[SiO$_{2}$F(OH)]²⁻ in aqueous solution, T-4 geometry, singlet spin state by ωB97M-V/SMD//B3LYP-D4 with 12 explicit outer waters => combined IAO charge of all outer-sphere H2O molecules -0.61 e
O$_{2}$ molecule at an interstitial site in amorphous InGaZnO with an In:Ga:Zn ratio of 5:1:3, at a site beside a void where it rests at charge 0 as a triplet O2 molecule, with O bonded to Zn at 2.40 Å, In at 2.62 Å, and O bonded to no metal by DD-PBE0 (remark: a learned potential made the glass; not checked against measurements, and a related check on crystals missed; one site in one model) => effective two-electron correlation energy (U_eff) 0.10 eV